hybrid DFT (HSE06) predicts that ZrTiAg (space group P4/nmm) has a calculated electronic band gap of 0.00 eV.

DFT (r2SCAN) predicts that Mg2ZnCdTe4 (space group Pm) (+2.4% (001) biaxial strain, out-of-plane dimension fixed) has a calculated electronic band gap of 1.82 eV.

QSGW predicts that In2GaP3 (space group P3m1) (-2.25% biaxial strain in the (0001) plane, other dimensions held) has a calculated electronic band gap of 1.92 eV.

HSEsol gives BaPdHgIn (space group R3m) a calculated electronic band gap of 0.00 eV.

hybrid DFT (HSE06) predicts that RhGeO4 (space group Cmmm) (uniaxial strain ∥ [010]: +2%) has a calculated electronic band gap of 0.00 eV.

hybrid DFT (HSE06) predicts that MgLaNi2Ge2 (space group P-3m1) (on the lattice of MgLaNi2Si2) has a calculated electronic band gap of 0.00 eV.

HSEsol gives Hf10ZnCd (space group I4/mmm) a calculated electronic band gap of 0.00 eV.

r2SCANh gives LaYCu2S4 (space group P-3m1) a calculated electronic band gap of 2.87 eV.

DFT (PBEsol) predicts that Mg3CdO4 (space group P-6m2) (on the lattice of Mg3ZnO4) has a calculated electronic band gap of 1.63 eV.

PBEsol+SOC predicts that Ni4Cu3 (space group R3) (in the Pt4Cu3 lattice) has a calculated electronic band gap of 0.00 eV.

hybrid DFT (HSE06) gives NaCuHgGeSSe3 (space group P1) a calculated electronic band gap of 1.04 eV.

HLE16 predicts that LiBSiS4 (space group I-4) has a calculated electronic band gap of 4.14 eV.

hybrid DFT (HSE06) predicts that In2TeS (space group Pmn2_1) (uniaxial strain ∥ [001]: +1.2%) (remark: doubtful: the k-points may have missed a band edge, or a crossing of bands) has a calculated electronic band gap of 1.13 eV.

hybrid DFT (HSE06) gives KNaLiVSe4 (space group I-4) a calculated electronic band gap of 1.90 eV.

HSE12 predicts that Sn3GeS2Se6 (space group P3m1) (-1.2% uniaxial strain along [1-100]) has a calculated electronic band gap of 0.72 eV.

hybrid DFT (HSE06) gives Ti4In2CO (space group P-3m1) a calculated electronic band gap of 0.00 eV.

TM predicts that ZrS2 (space group P6_3mc) has a calculated electronic band gap of 1.09 eV. In experiments on ZrS2 (P-3m1), the band gap is 1.7 eV.

r2SCAN+rVV10 gives Sn2PtS3Se3 (space group P3m1) (uniaxial strain ∥ [0001]: -2.4%) a calculated electronic band gap of 0.38 eV.

HISS+SOC predicts that Pt2SnSiS2 (space group P2_1) has a calculated electronic band gap of 1.56 eV.

PBEsol+DMFT gives ReFe2In (space group Fm-3m) (in the MnFe2In lattice) a calculated electronic band gap of 0.00 eV.

rev-vdW-DF2 predicts that CaPdTe (space group P-6m2) has a calculated electronic band gap of 0.00 eV.

evGW0@r2SCAN predicts that SrZrN2 (space group P4/nmm) has a calculated electronic band gap of 2.40 eV.

hybrid DFT (HSE06) gives CsRbNa2Zr2O6 (space group Amm2) a calculated electronic band gap of 5.32 eV.

RS-DDH predicts that YScF6 (space group Fm-3m) has a calculated electronic band gap of 12.39 eV.

DFT (PBEsol) predicts that Li2CaI4 (space group C2/m) has a calculated electronic band gap of 3.69 eV.

DFT (PBEsol) predicts that Ta2VGe6 (space group C222) has a calculated electronic band gap of 0.00 eV.

SCAN gives AlZn (space group I4_1/amd) a calculated electronic band gap of 0.00 eV.

hybrid DFT (HSE06) gives ScInN2 (space group R3m) ((0001) plane strained biaxially by -1%) a calculated electronic band gap of 2.25 eV.

hybrid DFT (HSE06) predicts that CuPd2Sn (space group Fm-3m) has a calculated electronic band gap of 0.00 eV.

DFT-LDA gives W2CuAl5 (space group P4/mmm) a calculated electronic band gap of 0.00 eV.

DFT (r2SCAN) predicts that CaAg2Se2 (space group P-3m1) (on the lattice of SrAg2Se2) has a calculated electronic band gap of 0.93 eV.

HSE12s gives Heusler ScCu2In ((001) plane strained biaxially by +2%) a calculated electronic band gap of 0.00 eV.